{"formula": "InZnIr", "sg": "#47", "xc": "DFT-r2SCAN", "permittivity at 633 nm (ε1)": -3.6, "permittivity at 633 nm (ε2)": 4.8}
{"formula": "AgKTeF6", "sg": "#143", "xc": "DFT-r2SCAN", "mean electron effective mass [m_e]": 2.00}